NiAgS4 (P2/c) | PBEsol+DMFT | largest local d moment surviving at long times in the paramagnet: 0.361 Bohr magnetons | largest unscreened (instantaneous) d-shell local moment: 1.069 Bohr magnetons
In2Ga2STe3 (R3m) | LDA | near-Fermi-level density of states (DOS, window half-width ≈ 0.4 eV): 0.384 states/eV per atom